| Crystal | Symmetry | Method | Hole effective mass in the ab plane [m_0] |
|---|---|---|---|
| tetragonal KNaLaTaO5 | P4/nmm, #129 | r2SCAN meta-GGA | 1.7 |